tetragonal Nb₅IrRh₄ [#123] | hybrid DFT (HSE06) | computed bandgap energy 0.0 eV
tetragonal LaAgGa₂Al [#119], (100)-oriented surface, 4.3 Å film | SevenNet-0 (machine-learned potential) | surface energy σ 0.9 J/m2